compound, system, method, remark, result
"TiN(111), with a full layer of O in the places of the next N, and H on one O in three, carrying the product of Ru(chd)(CO)3 → Ru(chd)(CO)2* + CO", "reaction Ru(chd)(CO)2* + H2 → Ru(chd)(CO)(H2)* + CO, 0.93 nm² cell, gas at 10 Pa", transition-state theory on r2SCAN+rVV10, not checked against measurements; the ligand could probably leave far faster unaided; the saddle may be that of another motion; with estimated vibrations, log10 of the prefactor of the reaction from the adsorbed state in s⁻¹ (250 °C) 10.6; log10 of the rate constant of the reaction from the adsorbed state in s⁻¹ (250 °C) -7.1
bare W(110), "reaction MoO2Cl2 → MoO2Cl* + Cl* at a full inhibitor layer of aniline (bound by aniline → C6H6N* + ½ H2; 2.7 per nm²), less one molecule per cell,, 1.48 nm² cell, gas at 10 Pa", transition-state theory on r2SCAN+rVV10, not checked against measurements; with estimated vibrations, log10 of the prefactor of the reaction from the adsorbed state in s⁻¹ (400 °C) 13.2; log10 of the rate constant of the reaction from the adsorbed state in s⁻¹ (400 °C) 9.6